Crystal & Symmetry & System & Functional & Remark & Highest Γ-point phonon frequency [1/cm] \\
\hline
Ca2SbTaO6 & R-3 & pressurized to 6 GPa & PBEsol & without LO-TO splitting & 760 \\